Simulation summary

1. NbVO5 (Pnma), Zr substituting for V, 1 in 4: r2SCAN meta-GGA lattice constant a 12.09 Å, cell length b 5.618 Å, cell length c 7.056 Å, mean dopant–neighbour distance over the 4 closest atoms 1.935 Å, relative change in volume per atom 3.805 %
2. LaIr₂Ga₂ (P4/nmm): r2SCAN meta-GGA lattice constant a 4.310 Å, cell length c 10.19 Å, mass per unit volume 11.63 g/cc, average nearest-neighbor distance ⟨dNN⟩ 2.658 Å, closest atom–atom distance 2.498 Å
3. Pt₄Pd₅Zn₄, (110) film, approximately 14 Å thick, indexed in the unit cell of the ordered structure: DFT (PBEsol) lattice constant a 3.968 Å, cell length b 13.65 Å, average nearest-neighbor distance ⟨dNN⟩ 2.596 Å, vertical distance between the top and bottom atoms 12.78 Å
4. Cr₃N₂ (C2/m), point defect C(N) (site 2 of 3), 1 of 18 replaced: r2SCAN meta-GGA lattice constant a 13.41 Å, cell length b 2.713 Å, cell length c 7.488 Å, mean dopant–neighbour distance over the 6 closest atoms 2.018 Å, relative change in volume per atom 0.150 %
5. SrLa2ZrO6 (R3): HSE06 hybrid DFT lattice constant a 6.010 Å, cell length c 15.33 Å
6. Cu₃AsS₄ (P4̄3m), point defect Bi(As), 1 of 4 replaced: r2SCAN meta-GGA lattice constant a 5.306 Å, mean dopant–neighbour distance over the 4 closest atoms 2.631 Å, relative change in volume per atom 2.873 %
7. ZnWF₆ (R3̄), point defect Cr(W), 1 of 4 replaced: r2SCAN meta-GGA lattice constant a 5.066 Å, cell length c 13.95 Å, mean dopant–neighbour distance over the 6 closest atoms 1.930 Å, relative change in volume per atom 0.252 %
8. BeZnS₂ (Cm): HSE06 hybrid DFT lattice constant a 12.00 Å, cell length b 3.614 Å, cell length c 6.335 Å, mass per unit volume 3.396 g/cc, average nearest-neighbor distance ⟨dNN⟩ 2.165 Å, conventional-cell β 99.48 °